Simulation summary

Within HSE06 hybrid DFT, In-site Mg (Mg_In) in Ag5In (R3m) (1 out of 4) (remark: doubtful) is found to have a mean density of states in a window of roughly ±0.4 eV centred on E_F of 0.239 states/eV per atom.

AgPbAsS3 (P21/c) was studied in rev-vdW-DF2, where its theoretical E_g^dir equals 1.287 eV.

Within r²SCAN+rVV10, the (010) WCo5Pt6 surface (Cmmm) (11.3 Å thick) is found to have a mean density of states in a window of roughly ±0.2 eV centred on E_F of 0.696 states/eV per atom, a spin polarisation near the Fermi level of -39.24 % and a highest spin moment of any atom of 2.137 Bohr magnetons.

Cu8Al (I4/mmm) was studied in DFT (PBEsol) (remark: without LO-TO splitting), where its maximum zone-center phonon frequency (no LO-TO splitting) equals 304 cm⁻¹.

A neutral Cs vacancy defect (Vac_Cs) (18-fold site) in cesium copper tribromide (C2221) (calculated in a cell of 40 atoms) was studied in r2SCAN meta-GGA, where its average outward breathing displacement of the defect's nearest neighbours equals 0.010 Å and its largest displacement magnitude among host-lattice atoms equals 0.081 Å.

Within r²SCAN+D3(BJ), a sheet of SrO4Cl2 (Ccce) (number of layers: 1) is found to have a conduction-band effective mass of 0.88 m₀.

A neutral In vacancy (site 2 of 8) in In8As3Sb5 (R3m) (48-atom cell, from the pure elements) was studied in PET-OMat-S (machine-learned potential), where its E_f equals 2.0 eV.

The (110) surface of BeSiSb2 (I-42d) (6.1 Å film) was studied in SevenNet-l3i5+D3(BJ) (machine-learned potential), where its surface formation energy equals 0.8 J/m^2.